Cs2O2 (Immm)
functional: G0W0@r2SCAN (with r2SCAN's spin-orbit coupling added)
computed minimum direct band gap (G0W0+SOC): 3.98 eV
lowest direct bandgap relative to the fundamental bandgap (one-shot GW with spin-orbit interaction): 0.05 eV

CsI₂Br (R3m)
functional: G0W0@r2SCAN (with r2SCAN's spin-orbit coupling added)
computed minimum direct band gap (G0W0+SOC): 3.81 eV
lowest direct bandgap relative to the fundamental bandgap (one-shot GW with spin-orbit interaction): 0.33 eV

MgCd₂TeO₆ (R3)
functional: G0W0@r2SCAN (with r2SCAN's spin-orbit coupling added)
computed minimum direct band gap (G0W0+SOC): 3.78 eV
lowest direct bandgap relative to the fundamental bandgap (one-shot GW with spin-orbit interaction): 0.00 eV

NaSbP2Se6 (P21)
functional: G0W0@r2SCAN (with r2SCAN's spin-orbit coupling added)
computed minimum direct band gap (G0W0+SOC): 2.75 eV
lowest direct bandgap relative to the fundamental bandgap (one-shot GW with spin-orbit interaction): 0.10 eV

Li₂BaSnSe₄ (I-42m)
functional: G0W0@r2SCAN (with r2SCAN's spin-orbit coupling added)
computed minimum direct band gap (G0W0+SOC): 3.28 eV
lowest direct bandgap relative to the fundamental bandgap (one-shot GW with spin-orbit interaction): 0.00 eV

CaHfO₃ (R3c)
functional: G0W0@r2SCAN (with r2SCAN's spin-orbit coupling added)
computed minimum direct band gap (G0W0+SOC): 7.06 eV
lowest direct bandgap relative to the fundamental bandgap (one-shot GW with spin-orbit interaction): 0.04 eV

BiCdO₂I (P2₁/m)
functional: G0W0@r2SCAN (with r2SCAN's spin-orbit coupling added)
computed minimum direct band gap (G0W0+SOC): 3.45 eV
lowest direct bandgap relative to the fundamental bandgap (one-shot GW with spin-orbit interaction): 0.16 eV

NaLiZnBr₄ (I-4)
functional: G0W0@r2SCAN (with r2SCAN's spin-orbit coupling added)
computed minimum direct band gap (G0W0+SOC): 6.29 eV
lowest direct bandgap relative to the fundamental bandgap (one-shot GW with spin-orbit interaction): 0.00 eV

K₂AlBiH₂ (Imm2)
functional: G0W0@r2SCAN (with r2SCAN's spin-orbit coupling added)
computed minimum direct band gap (G0W0+SOC): 2.04 eV
lowest direct bandgap relative to the fundamental bandgap (one-shot GW with spin-orbit interaction): 0.00 eV

Li₂HgOCl₂ (Cmc2₁)
functional: G0W0@r2SCAN (with r2SCAN's spin-orbit coupling added)
computed minimum direct band gap (G0W0+SOC): 5.78 eV
lowest direct bandgap relative to the fundamental bandgap (one-shot GW with spin-orbit interaction): 0.12 eV

Tl₃PO₃S (P6₃)
functional: G0W0@r2SCAN (with r2SCAN's spin-orbit coupling added)
computed minimum direct band gap (G0W0+SOC): 3.84 eV
lowest direct bandgap relative to the fundamental bandgap (one-shot GW with spin-orbit interaction): 0.18 eV

LiGaH4 (Cmcm)
functional: G0W0@r2SCAN (with r2SCAN's spin-orbit coupling added)
computed minimum direct band gap (G0W0+SOC): 7.90 eV
lowest direct bandgap relative to the fundamental bandgap (one-shot GW with spin-orbit interaction): 0.76 eV

SnICl (P2₁/c)
functional: G0W0@r2SCAN (with r2SCAN's spin-orbit coupling added)
computed minimum direct band gap (G0W0+SOC): 3.75 eV
lowest direct bandgap relative to the fundamental bandgap (one-shot GW with spin-orbit interaction): 0.00 eV

YBiV2O8 (I-4)
functional: G0W0@r2SCAN (with r2SCAN's spin-orbit coupling added)
computed minimum direct band gap (G0W0+SOC): 3.88 eV
lowest direct bandgap relative to the fundamental bandgap (one-shot GW with spin-orbit interaction): 0.03 eV

CaBrCl (Pbca)
functional: G0W0@r2SCAN (with r2SCAN's spin-orbit coupling added)
computed minimum direct band gap (G0W0+SOC): 7.71 eV
lowest direct bandgap relative to the fundamental bandgap (one-shot GW with spin-orbit interaction): 0.00 eV

CsNaTe (Pnma)
functional: G0W0@r2SCAN (with r2SCAN's spin-orbit coupling added)
computed minimum direct band gap (G0W0+SOC): 3.73 eV
lowest direct bandgap relative to the fundamental bandgap (one-shot GW with spin-orbit interaction): 0.00 eV

CaHg₂O₂ (R-3m)
functional: G0W0@r2SCAN (with r2SCAN's spin-orbit coupling added)
computed minimum direct band gap (G0W0+SOC): 2.69 eV
lowest direct bandgap relative to the fundamental bandgap (one-shot GW with spin-orbit interaction): 0.43 eV

NaIO₃ (R3c)
functional: G0W0@r2SCAN (with r2SCAN's spin-orbit coupling added)
computed minimum direct band gap (G0W0+SOC): 4.89 eV
lowest direct bandgap relative to the fundamental bandgap (one-shot GW with spin-orbit interaction): 0.00 eV

RbSb₃O₄Cl₂ (Amm2)
functional: G0W0@r2SCAN (with r2SCAN's spin-orbit coupling added)
computed minimum direct band gap (G0W0+SOC): 3.87 eV
lowest direct bandgap relative to the fundamental bandgap (one-shot GW with spin-orbit interaction): 0.23 eV

AgScS2 (P-3m1)
functional: G0W0@r2SCAN (with r2SCAN's spin-orbit coupling added)
computed minimum direct band gap (G0W0+SOC): 2.35 eV
lowest direct bandgap relative to the fundamental bandgap (one-shot GW with spin-orbit interaction): 0.25 eV

BiSCl (P3m1)
functional: G0W0@r2SCAN (with r2SCAN's spin-orbit coupling added)
computed minimum direct band gap (G0W0+SOC): 1.88 eV
lowest direct bandgap relative to the fundamental bandgap (one-shot GW with spin-orbit interaction): 0.02 eV

KInS₂ (R-3m)
functional: G0W0@r2SCAN (with r2SCAN's spin-orbit coupling added)
computed minimum direct band gap (G0W0+SOC): 3.40 eV
lowest direct bandgap relative to the fundamental bandgap (one-shot GW with spin-orbit interaction): 0.15 eV

2H-PbI2 (P-3m1)
functional: G0W0@r2SCAN (with r2SCAN's spin-orbit coupling added)
computed minimum direct band gap (G0W0+SOC): 2.61 eV
lowest direct bandgap relative to the fundamental bandgap (one-shot GW with spin-orbit interaction): 0.00 eV

BaCaTe₂ (R-3m)
functional: G0W0@r2SCAN (with r2SCAN's spin-orbit coupling added)
computed minimum direct band gap (G0W0+SOC): 3.58 eV
lowest direct bandgap relative to the fundamental bandgap (one-shot GW with spin-orbit interaction): 0.88 eV